{"formula": "the reaction CH2CNCH* + O* → CHCNCH* + OH* on Ir(111)", "xc": "harmonic transition-state theory on rev-vdW-DF2", "remark": "this method missed its lab check on barriers", "log10(kf/s⁻¹) at 200 °C, per site at unit coverages": 1.9, "log10(kf/s⁻¹) at 300 °C, per site at unit coverages": 3.8, "log10(kf/s⁻¹) at 400 °C, per site at unit coverages": 5.2, "log10 of the backward rate constant in site⁻¹ s⁻¹ at 300 °C and unit coverages": 4.0}